Simulation summary

| formula | symmetry | system | theory | result |
|---|---|---|---|---|
| CH4N2O | Pnma | - | B3PW91 | calculated smallest direct gap 7.320 eV |
| NbMn2Ga | Fm-3m | AFM, alternating (001) planes | AM05 | density of states within about 0.4 eV of the Fermi level 1.378 states/eV per atom; largest spin moment on one atom 0.000 μB |
| FeAlSn | I4mm | - | DFT-PBEsol | density of states within about 0.2 eV of the Fermi level 0.211 states/eV per atom; mean Fermi velocity 5.525 10⁵ m/s; spin polarisation near the Fermi level 74.74 %; largest spin moment on one atom 1.172 μB |
| Mg2Mn2S3Te | R3m | - | DFT-HSE06 | largest spin moment on one atom 4.540 μB |